- trigonal SrBr2 (strontium dibromide) (space group P-3m1, no. 164): an estimate of Eu²⁺'s light (r2SCAN+U ΔSCF and a learned potential's force constants) estimated Stokes shift of the Eu²⁺ emission 0.13 eV, predicted full width at half maximum of Eu²⁺ emission at room temperature 137 meV
- CsCl-type potassium bromide: an estimate of Eu²⁺'s light (r2SCAN+U ΔSCF and a learned potential's force constants) estimated Stokes shift of the Eu²⁺ emission 0.15 eV, predicted full width at half maximum of Eu²⁺ emission at room temperature 150 meV